Simulation summary

| compound | space group | case | functional | remark | result |
|---|---|---|---|---|---|
| ordered Sn0.5Ge0.5S0.5Se1.5 | - | 2D sheet | LDA | doubtful | conduction band minimum below the vacuum level 5.8 eV |
| orthorhombic ordered W1.5Mo0.5Ru | Amm2, no. 38 | - | PBEsol | - | a-axis length 3.868 angstrom; cell length b 3.871 angstrom; c 12.01 angstrom; volumetric mass density 15.69 g/cm³; mean NN distance 2.691 angstrom; minimum first-shell coordination distance d_min of Ru 2.691 angstrom |